Calculated properties

compound & space group & method & single-crystal elastic constant C11 [GPa] & single-crystal elastic constant C12 [GPa] & single-crystal elastic constant C13 [GPa] & single-crystal elastic constant C22 [GPa] & single-crystal elastic constant C23 [GPa] & single-crystal elastic constant C33 [GPa] \\
\hline
orthorhombic PS$_{2}$F & Pnna, #52 & r²SCAN+rVV10 & 146 & 0.5 & 7.0 & 23.1 & 4.4 & 19.1 \\